DFT results

Calculations on tetragonal zirconium manganese zinc nitride Zr2Mn4ZnN2 (space group I4mm, no. 107) (substrate: MgO(001)) with r2SCAN+rVV10 yield an epitaxial strain on MgO(001) (best simple match) of 6.8 %, an in-plane strain for the best match to the MgO(001) substrate without symmetry breaking of 6.8 %, a lattice mismatch strain with MgO(001) for the best simple match that retains symmetry of 6.8 % and a minimum matching area on MgO(001) within 2% lattice mismatch of 79 Å².